First-principles data

GGA-PBEsol predicts that ZrGeO4 [P21/c] has a polycrystalline transverse sound velocity of 4.264 km/s and a θ_D from the mean sound velocity of 637.0 K.
GGA-PBEsol gives TiWAl [P-6m2] (at 7.5 GPa) a volumetric strain of -3.972 %.
RPBE gives Mg2CdPb [Pmm2] (-3% biaxial strain in the (100) plane) (remark: doubtful: the k-mesh, or the interpolation on it, may be too coarse) a DOS near E_F (about ±0.2 eV) of 0.397 states/eV per atom and an average band velocity magnitude at E_F of 9.442 10⁵ m/s.
MACE-MPA-0 (machine-learned potential) gives Mg2HfZrO6 [Fm-3m] a cell volume per atom of 13.7 Å3/atom.
PET-MAD-S 1.6 (machine-learned potential) predicts that La2SbF2Cl [P4mm] (on the lattice of La2AsF2Cl) has a G_VRH of 30.14 GPa, a polycrystalline Young's modulus (Hill) of 81.84 GPa, a C11 of 138.0 GPa, a C12 of 65.98 GPa, a C13 of 84.10 GPa and a C33 of 118.5 GPa.
r²SCAN predicts that Gd2Au2GaBi [P-6m2] has a N(E_F) of 0.485 states/eV per atom, a spin polarisation near the Fermi level of 10.38 % and a largest local spin magnetic moment μ_spin of 7.221 μ_B.
GGA-PBEsol predicts that Li2TaO2 [C2/m] (on the lattice of Li2VO2) has a calculated energy band gap of 0.00 eV.
DFT-LDA gives NiAs-type NiS a DOS near E_F (about ±0.2 eV) of 0.664 states/eV per atom and an average band velocity magnitude at E_F of 3.335 10⁵ m/s.